Task: estimate the rev-vdW-DF2//r²SCAN+rVV10 result for the reaction O(g) → O(surface) on TiN(100) surface carrying 2.8 adsorbed oxygen atoms per nm², with no adsorbates beforehand (lateral cell area of 0.71 nm²) (remark: not checked against measurements; a rebuilt layer, which a real surface needn't reach).
Answer: mean energy of reaction for building up this coverage from zero -5.97 eV

Q: What does HSE06 on r²SCAN geometries give for an In atom (bonded to 6 O; 2.82 Å from the defect) at interstitial H (charge -1; as a hydroxyl; nearest metals Ga at 2.3 Å, Zn at 2.4 Å, Zn at 2.5 Å, Ga at 2.6 Å and In at 2.8 Å) in amorphous In-Ga-Zn-O (In:Ga:Zn = 1:1:2) (remark: such values missed their lab check, which had only other elements; a learned potential made the glass; metals trap two of the electrons, and in HSE06 such forms are almost never as stable as charge +1; includes a lasting rearrangement of the glass; the sign means little, as η is near 1)?
A: The indium-115 quadrupolar coupling C_Q is -187 MHz.

Q: What does ωB97X-D3(BJ) give for gaseous ClO3F (name: fluorotrioxochlorine)?
A: The net Hirshfeld charge on the Cl atom is 0.67 e, the Hirshfeld atomic charge of each O is -0.20 e and the net Hirshfeld charge on the F atom is -0.08 e.

Task: estimate the HISS + one-dimensional multiphonon theory with HSE06 coupling result for a Mo(i) center in m-hafnia (total magnetic moment 1 μB for q = -3 and 0 μB for q = -4) (remark: one charge is never the lowest (negative U); the repulsion is overstated; such values missed their lab check badly, and real capture can be far faster).
Answer: electron capture cross-section σn at 300 K via direct multiphonon emission, defect charge q = -3 before capture 3.2e-24 cm²

Task: estimate the LAK on r²SCAN geometries result for an O atom (bonded to 1 Ga and 2 Zn at 1.79 to 1.96 Å) in amorphous In-Ga-Zn-O (In:Ga:Zn = 1:1:4) (non-defective cell, melt-quench realization 4) (remark: such values missed their lab check; a learned potential made the glass).
Answer: ¹⁷O C_Q 3.91 MHz

Task: estimate the r²SCAN+rVV10 result for pyridine adsorbed on bare Ge(100), with buckled dimers (p(2×2)) (molecular adsorbate, areal density 0.78 nm⁻²) (remark: this method missed its lab check).
Answer: E_ads (negative for stable adsorption) -1.55 eV

Q: What does optB88-vdW//rev-vdW-DF2 give for the reaction SiCl3I* → SiCl3* + I* on Si-terminated HfSi(210) (axes b < c < a) (remark: not checked against measurements; an adsorbate has partly split)?
A: The ΔE_rxn (species adsorbed separately) is -0.95 eV.

Task: estimate the ωB97M-V/SMD//B3LYP-D4 with 12 explicit outer waters plus a DLPNO-CCSD(T) correction found without them result for the reaction of [Zn(H2O)6]²⁺ with CHO2⁻ in water to give [Zn(CHO2)(H2O)5]⁺ and H2O (ligand, in any protonation state: formate) (remark: the same calculation in ωB97M-V/SMD missed its lab check; the method's mean absolute error on like measurements is 2.3 log units).
Answer: log₁₀ K_bind (25 °C) 3.4

Task: estimate the LAK ΔSCF on r²SCAN geometries result for an O atom (neighbours Zn at 1.95 Å (which has 4 O), Ga at 1.97 Å (4 O), Zn at 2.02 Å (4 O), Zn at 2.18 Å (5 O)) in amorphous InGaZnO4 (cooled at 3 K/ps) (defect-free, quenched sample 2) (remark: not checked against measurements; a learned potential made the glass).
Answer: ΔBE(O 1s) relative to the O mean in the defect-free film 0.31 eV

Task: estimate the HSE06 hybrid DFT result for interstitial O near the interface of amorphous HfO2 on amorphous InGaZnO4 (1.8 Å into the amorphous HfO2 from interface 1, bonded to 3 Hf at charge +2, bonded to 1 Ga + 2 Hf + 1 In at charge -2) (remark: one site in one model; the defect moves or rebonds away from this site; this method missed its lab check).
Answer: isotropic 17O hyperfine splitting constant of the atom bearing the most spin density, in the +1 charge state -49.5 MHz

Task: estimate the PBE0-D3(BJ)//ωB97X-D3(BJ) result for the gas-phase dissociative ionization e⁻ + P(SiH3)3 → P(SiH3)2⁺ (rearranged) + SiH3 + 2 e⁻ (remark: not checked against measurements).
Answer: minimum energy thermochemically required for the reaction at 0 K 10.49 eV

Q: What does binary-encounter-Bethe (BEB) theory on Hartree-Fock orbitals with an ωB97M-V threshold give for gaseous V(SH)4 (name: tetrakis(sulfanyl)vanadium) (remark: not checked against measurements; its ionization threshold is unsure; Hartree-Fock's electronic state may differ from DFT's)?
A: The Maxwellian-averaged ionization rate coefficient at an electron temperature of 2 eV is 6.8e-16 m³/s, the Maxwellian-averaged ionization rate coefficient at an electron temperature of 3 eV is 5e-15 m³/s, the Maxwellian-averaged ionization rate coefficient at an electron temperature of 5 eV is 3e-14 m³/s and the Maxwellian-averaged ionization rate coefficient at an electron temperature of 10 eV is 1.4e-13 m³/s.

Task: estimate the detailed balance with unit sticking on rev-vdW-DF2 result for Hacac adsorbed on Al/Rh-terminated RhAl(110) (Hacac: acetylacetone (enol)) (remark: this method missed its lab check on binding energies).
Answer: log10(kd/s⁻¹) for desorption at 200 °C 7.6, log10(kd/s⁻¹) for desorption at 300 °C 9.7 and log10(kd/s⁻¹) for desorption at 400 °C 11.2

Task: estimate the r²SCAN+rVV10 result for AlMe2(OiPr) adsorbed on bare α-quartz SiO2(0001), closed by siloxane bridges (molecular adsorbate, areal density 0.70 nm⁻²).
Answer: adsorbate net charge from Bader analysis 0.06 e and vacuum level shift ΔE_vac due to adsorption -0.45 eV

Q: What does HSE06 (relaxed in HSE06) + transition-state theory with r²SCAN prefactors give for oxygen vacancy in amorphous In–Ga–Zn–O (In:Ga:Zn = 4:1:1) (model 6 (174 atoms/cell)) (remark: a learned potential made the glass; not checked against measurements; the highest saddle's energy is only estimated)?
A: The defect diffusivity at 100 °C in charge state +2, as log10(D in cm²/s) is -13.9, the defect diffusivity at 200 °C in charge state +2, as log10(D in cm²/s) is -11.2, the defect diffusivity at 300 °C in charge state +2, as log10(D in cm²/s) is -9.5 and the defect diffusivity at 400 °C in charge state +2, as log10(D in cm²/s) is -8.4.

Q: What does r²SCAN with HSE06 band edges give for interstitial Cr in beta-Si3N4 (P63/m) (remark: a lower state may be missing; less sure for a partly filled d or f shell; a charge may not be stable; an unsure finite-size correction; the carriers may be the host's own; the host's gap may be too narrow)?
A: The (3+/2+) CTL above the VBM is 0.06 eV and the (3+/2+) CTL below the CBM is 5.70 eV.

Task: estimate the DFT (PBEsol) result for the junction between the tantalum-terminated (111) face of rock-salt TaN and the (111) face of face-centered cubic copper (bottom-to-top order, 9:13 surface-cell match, maximum strain 1.2%, 14° twist between close-packed rows of successive crystals) (remark: the same calculation in r2SCAN missed its lab check; an idealized interface).
Answer: interfacial work of adhesion between the TaN underlayer and the Cu overlayer 4.25 J/m2

Q: What does r²SCAN+rVV10 give for the reaction O-H* + MoO2Cl2 → O-MoO2Cl* + HCl on amorphous Ta2O5 with 4.7 OH per nm² (1.27 nm² cell) (remark: this method missed its lab check on barriers; a higher saddle may lie on the way; a lower path may exist; a proton moves first, over the path's highest saddle; one patch of a glass that a learned potential made; the slab has a lower form)?
A: The transition-state energy of a proton's move on adsorption (relative to the separated reactants) is -1.00 eV.

Q: What does ωB97M-V/C-PCM//B3LYP-D4 give for Si–N bond cleavage by H3PO4 together with H3O⁺ in the silicon nitride cluster model Si(NHSiH3)3-NH2 in aqueous solution (3 additional explicit water molecules, 1 M preassociated etchant, associative pathway) (remark: this method missed its lab check; in ωB97M-V/SMD it lies below a neighboring minimum, so is no barrier from that side)?
A: The ΔG‡(TS1) vs. separated reactants (Si–O formation, 25 °C) is -6.8 kJ/mol.

Task: estimate the HSE06 + one-dimensional multiphonon theory result for Cr on Ga's site in wurtzite GaN (P63mc) (net spin 2 μB at charge +1 and 3 μB at charge 0) (remark: from an extrapolated curve; other routes probably dominate; such values missed their lab check badly, and real capture can be far faster).
Answer: electron capture cross-section σn at 300 K via direct multiphonon emission, defect charge q = +1 before capture 5.1e-17 cm², electron capture cross-section σn at 150 K via direct multiphonon emission, defect charge q = +1 before capture 8.7e-17 cm², electron capture cross-section σn at 450 K via direct multiphonon emission, defect charge q = +1 before capture 4.1e-17 cm², electron trapping coefficient at 300 K via direct multiphonon emission, trap charge state +1 prior to capture 1.3e-09 cm³/s and thermal activation energy of σn near 300 K, electron capture at q = +1 -0.02 eV

Task: estimate the DFT-LDA result for Bi-substituted rutile TiO2 (8-f.u. supercell, 2 Bi_Ti, 1 oxygen vacancy) (most stable configuration found, cell and ions fully relaxed, Cm symmetry, ideal rutile axes (a ≤ b)) (remark: the same calculation in r2SCAN+rVV10 missed its lab check; the cell is polar, so this may be a frozen ferroelectric's response; undoped rutile TiO2 comes out much too soft).
Answer: ω_soft (E ∥ a) 233 cm-1, polar soft-mode frequency ωSM along b 233 cm-1, soft-mode frequency along the c axis 132 cm-1, proportion of the ionic dielectric response along a arising from the soft phonon 0.28, fraction of the b-axis ionic permittivity due to the soft mode 0.28 and relative contribution of the soft mode to the lattice dielectric constant along c 0.19

Task: estimate the r²SCAN+rVV10 result for a free-standing (10-11) film of 6 cation layers cut from hexagonal (P-3m1) La2O3 (indexed on a 3.9 × 3.9 × 6.1 Å cell, bare) (remark: not checked against measurements).
Answer: tensile surface stress along the 3.93 Å in-plane lattice vector (compression negative) -3.55 N/m, diagonal component of the surface stress tensor perpendicular to the 3.93 Å lattice vector (tension taken as positive) 1.04 N/m and absolute shear surface stress along the 3.93 Å lattice vector 0.00 N/m

Task: estimate the ωB97M-V/SMD//B3LYP-D4 result for the first transition state in the aqueous cleavage of the Si-Si bond of Si(OH)3-SiH3 (a cluster model of silicon) by water (helped by H3PO4) (3 further explicit waters, etchant at 1 mol/L, associative path; at this point: Si-O forms).
Answer: Si–Si(leaving group) Wiberg bond index 0.86, IAO-derived charge of the silicon center 1.54 e, leaving Si atom charge (IAO) 0.23 e and Wiberg bond index of the forming Si–O bond 0.22

Q: What does ωB97M-V//PBE0-D3(BJ) give for the gas-phase reaction AlCl3(NCMe) → AlCl3 + MeCN (NCMe: acetonitrile) (remark: this method missed its lab check)?
A: The bond dissociation enthalpy, ΔH_298 is 116.8 kJ/mol, the free energy change ΔG for the reaction at 298 K, 1 bar is 75 kJ/mol, the free energy change ΔG for the reaction at 500 K, 1 bar is 44 kJ/mol and the free energy change ΔG for the reaction at 700 K, 1 bar is 13 kJ/mol.

Task: estimate the DFT (PBEsol) result for Gd-Ta co-doped m-Hf0.5Zr0.5O2 (P21/c), 3.12 cat% Gd and 3.12 cat% Ta (zero pressure, one Hf15Zr15GdTaO64 SQS) (remark: not checked against measurements).
Answer: energy above the polar orthorhombic phase (Pca2_1) -52.0 meV per formula unit

Task: estimate the r²SCAN+rVV10 result for one Cu atom on free-standing pristine monolayer 1H-MoS2, at 2% biaxial tension (where it lands) (remark: this method missed its lab check).
Answer: out-of-plane distance from the center plane of the sheet 2.63 Å

Task: estimate the PBEsol ΔSCF on r²SCAN+rVV10 geometries result for a surface Ru atom (bonded to H, 6 Al and 4 Ru, and to Al of the adsorbate; 0.1 Å above the adsorbate-free surface's top heavy atom) beside intact adsorbed AlHMe2 on clean RuAl(110) (at a coverage of 1.00/nm²) (remark: its lab check passed, but had no case like this; partly dissociated, with a bond stretched by over 18%; at best metastable, as a reacted form is lower).
Answer: ΔBE(Ru 3d5/2) vs. the substrate peak 0.24 eV

Q: What does ωB97M-V//ωB97X-D3(BJ) give for the Rh(CO)2 + H⁺ + 2e⁻ channel in the electron ionization of gas-phase RhH(CO)2 (remark: not checked against measurements)?
A: The minimum energy thermochemically required for the reaction at 0 K is 16.38 eV.

Task: estimate the DFT (PBEsol) result for polar orthorhombic (space group No. 29) Hf0.5Zr0.5O2 co-substituted with Al (12.5% of cation sites) and Ti (6.25% of cation sites) plus compensating O-site vacancies (3.12% of O sites) (fully relaxed, one Hf13Zr13Al4Ti2O62 special quasirandom structure (SQS), single-domain, x_1 along the long axis and x_3 along P, with P referenced to fluorite) (remark: not checked against measurements; a more distorted form of the stress-free polar phase is lower).
Answer: elastic constant C44 63 GPa, elastic constant C55 40 GPa and elastic constant C66 75 GPa

Task: estimate the r²SCAN on HSE06 geometries result for Mg on C's site in C (Fd-3m) (charge +1, spin 3/2, about Td symmetry, nucleus: Mg with 12 C at 1.87 to 2.56 Å, part of the defect, 1.87 Å from the atom with the most spin) (remark: the isotropic part lacks core polarization).
Answer: isotropic HFCC of magnesium-25 9.04 MHz and anisotropic ²⁵Mg hyperfine coupling constant b (A∥ = a + 2b) 0.00 MHz

Task: estimate the r2SCAN meta-GGA result for the Al-terminated θ-CuAl2(110) / 4 atomic planes of Mo2N (fcc metal with ordered N in half of its octahedral holes)(001) / Al-terminated θ-CuAl2(110) junction (bottom-up layer order, 5:6:5 surface meshes in the common cell, largest strain 3.2%, in-plane misorientation of close-packed rows 16° between layers 1 and 2 and 16° between layers 2 and 3) (remark: this method missed its lab check; an idealized interface; a lower structure may exist).
Answer: work of adhesion between the Mo2N and the upper CuAl2 2.10 J/m2

Q: What does DFT (PBEsol) give for random substitution of aluminum by molybdenum in monoclinic Mo3Al8 (C2/m) (c = 6.1/100 per lattice site, or 8% relative to Al sites only)?
A: The typical dNN(Mo–Mo) is 2.74 Å, the typical separation of Mo from its nearest Al neighbour is 2.59 Å and the typical dNN(Al–Al) is 2.67 Å.